Computed values

| Crystal | Space group | Functional | Result |
|---|---|---|---|
| monoclinic CsRb3In2I6 | C2/m | r2SCAN+rVV10 | energy above the convex hull 46 meV/atom; cohesive energy E_c 2.72 eV per atom; volumetric mass density 4.02 g/cm³; ΔH_f (incl. SOC) -1.269 eV per atom |
| trigonal CsMnPuCl6 | P312 | r2SCAN+U+rVV10 shifted to the HSE06 gap | direct-transition absorption onset at α = 1 × 10⁴ cm⁻¹ 5.68 eV; calculated absorption onset energy minus bandgap 2.08 eV; direct-transition absorption onset at α = 10 × 10⁴ cm⁻¹ 6.41 eV; absorption coefficient at 589 nm from direct transitions 0.00 per μm; ideal solar conversion efficiency of a 0.5 micron thick PV cell without phonon-assisted absorption 0.1 % |
| orthorhombic CsEuZnTe3 | Cmcm | r2SCAN+rVV10 | 5d-projected local density of states at the Fermi level per eV per europium atom 0.061; 4f-projected local density of states at the Fermi level per eV per europium atom 1.62; 3d-projected local density of states at the Fermi level per eV per zinc atom 0.012; 5s-projected local density of states at the Fermi level per eV per tellurium atom 0.002; 5p-projected local density of states at the Fermi level per eV per tellurium atom 0.45 |
| monoclinic Cs3Ba2NpSe6 | C2/m | HSE | calculated smallest direct band-gap energy E_g,dir 1.34 eV |